{"compound": "Ca2IrGe2", "space_group": "C2/m", "method": "r²SCAN", "stiffness matrix element C11 [GPa]": 102, "stiffness matrix element C12 [GPa]": 48.1, "stiffness matrix element C13 [GPa]": 35.6, "stiffness matrix element C22 [GPa]": 152, "stiffness matrix element C23 [GPa]": 38.7, "stiffness matrix element C33 [GPa]": 155}
{"compound": "C6H6AgClO4", "space_group": "Cmcm", "method": "r2SCAN+rVV10", "stiffness matrix element C11 [GPa]": 35.1, "stiffness matrix element C12 [GPa]": 6.3, "stiffness matrix element C13 [GPa]": 21.2, "stiffness matrix element C22 [GPa]": 41.6, "stiffness matrix element C23 [GPa]": 22.6, "stiffness matrix element C33 [GPa]": 40.5}
{"compound": "Zr2TiNbO", "space_group": "P4/mmm", "method": "r²SCAN", "stiffness matrix element C11 [GPa]": 233, "stiffness matrix element C12 [GPa]": 95.7, "stiffness matrix element C13 [GPa]": 115, "stiffness matrix element C33 [GPa]": 271, "stiffness matrix element C44 [GPa]": 73.6, "stiffness matrix element C66 [GPa]": 60.7}
{"compound": "C13H14FIN2", "space_group": "P-1", "method": "r2SCAN+rVV10", "stiffness matrix element C24 [GPa]": -1.4, "stiffness matrix element C25 [GPa]": 0.2, "stiffness matrix element C26 [GPa]": 1.2, "stiffness matrix element C34 [GPa]": 1.2, "stiffness matrix element C35 [GPa]": -2.9, "stiffness matrix element C36 [GPa]": -1.4}
{"compound": "CaCr2F12", "space_group": "P-1", "method": "r2SCAN+U+rVV10", "stiffness matrix element C45 [GPa]": 4.5, "stiffness matrix element C46 [GPa]": 0.4, "stiffness matrix element C56 [GPa]": -4.2}
{"compound": "C15H22O3", "space_group": "P1", "method": "r2SCAN+rVV10", "stiffness matrix element C45 [GPa]": -0.2, "stiffness matrix element C46 [GPa]": -0.8, "stiffness matrix element C56 [GPa]": 0.8}
{"compound": "SrGa2B2O7", "space_group": "Cmcm", "method": "r²SCAN", "stiffness matrix element C11 [GPa]": 182, "stiffness matrix element C12 [GPa]": 92.9, "stiffness matrix element C13 [GPa]": 37.6, "stiffness matrix element C22 [GPa]": 175, "stiffness matrix element C23 [GPa]": 50.5, "stiffness matrix element C33 [GPa]": 134}
{"compound": "Ag6InSb", "space_group": "Pmm2", "method": "r²SCAN", "stiffness matrix element C11 [GPa]": 135, "stiffness matrix element C12 [GPa]": 71.0, "stiffness matrix element C13 [GPa]": 72.9, "stiffness matrix element C22 [GPa]": 117, "stiffness matrix element C23 [GPa]": 74.1, "stiffness matrix element C33 [GPa]": 109}